DFT results

## tetragonal ZrSiO₄ [#141], substitutional vanadium on the silicon site
r2SCAN results
local moment on the V atom (charge -2, in its PAW sphere): 2.21 μB